hexagonal BN, defect pair of carbon substituting for boron and a boron-site vacancy, at the measured lattice, charge -2, C1 symmetry
functional: RPBE
bond length C-N (the shortest at the defect): 1.286 Å